trigonal Ba3CoNb2O9 (barium cobalt niobate) (P-3m1) was studied in r2SCAN+U and HSE06, where its high-frequency dielectric constant equals 4.59, its vibrational part of the static dielectric constant equals 33.8, its refractive index n equals 2.14, its birefringence equals 0.021, its electronic zero-frequency reflectivity R(0) equals 0.132 and its clamped-ion polarisability equals 26.8 Å³ per formula unit.
triclinic Li3BP2O8 (P-1) was studied in HSE06, where its high-frequency dielectric constant equals 2.44, its refractive index n equals 1.56, its birefringence equals 0.041, its electronic zero-frequency reflectivity R(0) equals 0.048 and its clamped-ion polarisability equals 10.8 Å³ per formula unit.
tetragonal Ba2CaCu2ZnO6 (P4/mmm) was studied in HSE06, where its high-frequency dielectric constant equals 4.21, its refractive index n equals 2.05, its birefringence equals 0.138, its electronic zero-frequency reflectivity R(0) equals 0.119 and its clamped-ion polarisability equals 22.9 Å³ per formula unit.
Ruddlesden–Popper NaSmTiO4 (P4/nmm) was studied in r2SCAN, where its high-frequency dielectric constant equals 4.15, its vibrational part of the static dielectric constant equals 20.8, its refractive index n equals 2.04, its birefringence equals 0.092, its electronic zero-frequency reflectivity R(0) equals 0.117 and its clamped-ion polarisability equals 10.8 Å³ per formula unit.
trigonal K2Al2Sb2O7 (P-3m1) was studied in HSE06, where its high-frequency dielectric constant equals 2.92, its refractive index n equals 1.71, its birefringence equals 0.102, its electronic zero-frequency reflectivity R(0) equals 0.068 and its clamped-ion polarisability equals 20.7 Å³ per formula unit.
Within r2SCAN, monoclinic Sr2(CN2)Cl2 (C2/m) is found to have a high-frequency dielectric constant of 2.95, a vibrational part of the static dielectric constant of 3.95, a refractive index n of 1.72, a birefringence of 0.202, an electronic zero-frequency reflectivity R(0) of 0.070 and a clamped-ion polarisability of 14.0 Å³ per formula unit.
Within HSE06, cubic calcium iron titanium oxide (CaFe3Ti4O12) (Im-3) is found to have a high-frequency dielectric constant of 5.78, a refractive index n of 2.40, a birefringence of 0.000, an electronic zero-frequency reflectivity R(0) of 0.170 and a clamped-ion polarisability of 30.7 Å³ per formula unit.
Within r2SCAN, γ-copper(I) bromide is found to have a high-frequency dielectric constant of 5.08, a vibrational part of the static dielectric constant of 2.19, a refractive index n of 2.25, a birefringence of 0.000, an electronic zero-frequency reflectivity R(0) of 0.149 and a clamped-ion polarisability of 6.22 Å³ per formula unit. Measurements on it find an electronic permittivity of 4.5 (zincblende) and a refractive index of 2.12 (printed as n_e).
Within r2SCAN+rVV10 and HSE06, monoclinic potassium iron selenide (KFeSe2) (C2/c) is found to have a high-frequency dielectric constant of 5.46, a vibrational part of the static dielectric constant of 3.23, a refractive index n of 2.34, a birefringence of 0.487, an electronic zero-frequency reflectivity R(0) of 0.160 and a clamped-ion polarisability of 15.4 Å³ per formula unit.
orthorhombic La3SiN4F (Pnma) was studied in r2SCAN, where its high-frequency dielectric constant equals 6.47, its vibrational part of the static dielectric constant equals 23.3, its refractive index n equals 2.54, its birefringence equals 0.095, its electronic zero-frequency reflectivity R(0) equals 0.190 and its clamped-ion polarisability equals 20.4 Å³ per formula unit.
Li8CoO6 (P63cm) was studied in HSE06, where its high-frequency dielectric constant equals 3.26, its refractive index n equals 1.81, its birefringence equals 0.000, its electronic zero-frequency reflectivity R(0) equals 0.083 and its clamped-ion polarisability equals 14.3 Å³ per formula unit.
monoclinic strontium cobalt niobium oxide (Sr3Co2NbO9) (C2) was studied in r2SCAN+U and HSE06, where its high-frequency dielectric constant equals 8.26, its vibrational part of the static dielectric constant equals 52.8, its refractive index n equals 2.87, its birefringence equals 1.149, its electronic zero-frequency reflectivity R(0) equals 0.234 and its clamped-ion polarisability equals 30.7 Å³ per formula unit.